First-principles data

At the r2SCAN+rVV10 level, a 4-atom Ni nanocluster on W(110) with O occupying threefold hollows in a (2×1) superstructure at 50% of a monolayer (lowest in energy among the flat-lying isomers) shows a shortest Ni-Ni distance within the cluster of 2.20 Å, a shortest distance to a surface O atom of 1.93 Å, a net Bader charge on the cluster of -0.24 e, a net Hirshfeld spin moment on the cluster of 0.4 μB and an adhesion energy against the free cluster frozen in this shape (positive if bound) of 10.38 eV.